Simulation summary

When PtTe (P63/mmc) is calculated with DFT (PBEsol), the N(E) within ~0.2 eV of EF is 0.563 states/eV per atom and the mean Fermi velocity ⟨vF⟩ is 6.526 10⁵ m/s. When orthorhombic V5Pd (Cmmm, #65) (under 1.5 GPa) is calculated with MEAM (force field) (remark: doubtful: it relaxed to a cell whose proportions differ from the given one's by over 8%; without LO-TO splitting), the top zone-centre optical mode is 291 cm-1.